{"compound": "Ca2IrO4", "space_group": "Cmmm, No. 65", "system": "V_Ca^{0}, 28-atom cell, from the pure elements", "method": "r2SCAN", "energy of formation [eV]": 6.53}
{"compound": "Y3Sn4", "space_group": "Cmcm", "method": "PET-MAD-S 1.6 (machine-learned potential)", "cell volume per atom [Å^3/atom]": 27.4}
{"compound": "Ge2Si3", "space_group": "C2/c", "system": "(001) surface, 15.5 Å film, hydrogen-capped", "method": "BLYP", "valence band maximum below the vacuum level [eV]": 5.53}
{"compound": "ScAg5", "space_group": "P4/mmm, No. 123", "system": "Li_Ag (next to 9 Ag and 1 Sc), 1 in 20", "method": "MS-PBEl", "remark": "doubtful: it includes the strain energy of another functional's geometry", "substitution energy [eV]": -0.45}
{"compound": "Ru3Ir2NiAl2", "space_group": "P4/mmm, No. 123", "system": "(110) face, 3.9 Å film", "method": "HSE06", "work function Φ [eV]": 4.78}
{"compound": "CoNi2", "space_group": "I41/amd, No. 141", "system": "(001) face, 10.3 Å film", "method": "PBEsol", "net magnetization [Bohr magnetons per atom]": 1.06}
{"compound": "HfNbSn2S8", "space_group": "Pm, No. 6", "system": "2D slab, 1 layer", "method": "MS-PBEl", "work function Φ [eV]": 5.60}
{"compound": "Ba2SrCaSe3S", "space_group": "Pm, No. 6", "method": "PET-MAD-S 1.6 (machine-learned potential)", "polycrystalline transverse sound velocity [km s⁻¹]": 2.530, "Debye temperature derived from elastic moduli [K]": 264.6}
{"compound": "Hf2TiGe2", "space_group": "P4/mbm, No. 127", "method": "HSE06", "density of states within about 0.2 eV of the Fermi energy [states/eV per atom]": 0.529}
{"compound": "BaPtGe3", "space_group": "I4mm, No. 107", "system": "(100) face, 9.1 Å film", "method": "HSE06", "remark": "doubtful: it includes the strain energy of another functional's geometry", "surface energy per unit area [J m⁻²]": 0.78}
{"compound": "SnSi2Ge3", "space_group": "Pm, No. 6", "method": "LDA", "remark": "doubtful: it includes the strain energy of another functional's geometry", "formation energy from the elements [eV per atom]": 0.06}
{"compound": "NbMoCo5Al", "space_group": "Amm2", "method": "AM05", "theoretical energy band gap [eV]": 0.00}
{"compound": "Co2PtNi", "space_group": "I4/mmm, No. 139", "system": "(100) face, 3.6 Å film", "method": "HSE12s", "remark": "doubtful: the cells may be in different spin or electronic states, so their differences needn't come from the stated change", "work function Φ [eV]": 4.33}
{"compound": "Ba2ThAg2Se5", "space_group": "C2/m, No. 12", "system": "(100) face, 12.7 Å film", "method": "r2SCAN+D3(BJ)", "electron affinity [eV]": 3.07}
{"compound": "Nb3In", "space_group": "Pm-3n", "system": "V substituting for In, 1 in 8", "method": "HSE06", "substitution energy [eV]": -0.46}
{"compound": "InCdGaF6", "space_group": "P312, No. 149", "system": "F_i^{0}, 27-atom cell", "method": "r2SCAN", "remark": "doubtful", "highest spin magnetic moment among all atomic sites [Bohr magnetons]": 0.220}